First-principles data

Compound; Case; Method; Remark; In IAO charge (ground state) [e]
amorphous Al2O3 on amorphous InGaZn4O7; "added In atom (bonded to 4 O at 2.01 to 2.09 Å; 0.9 Å into the amorphous Al2O3 from the interface) at In on Al's site (charge 0; 0.9 Å into the amorphous Al2O3 from the interface) in a stack"; HSE06; one small model of the interface; 1.27
a-Al2O3 on a-InGa3Zn2O8; "In atom (bonded to 6 O at 2.06 to 2.43 Å; 2.4 Å from the defect's centre; 5.3 Å into the amorphous InGa3Zn2O8 from the other interface) at an O vacancy (charge +2; 6.5 Å into the amorphous InGa3Zn2O8 from the interface) in a stack"; HSE06; "one small model of the interface; includes a wider rearrangement of the stack; atoms move off their sites"; 1.23